Mg3HgSe4 (P-43m) by DD-RSH-CAM with spin-orbit coupling => calculated energy by which the lowest direct gap exceeds the band gap with the DD-RSH-CAM functional 0.00 eV
YSeBr (Pmmn) by DFT-HSE06 => calculated minimum direct band gap 3.30 eV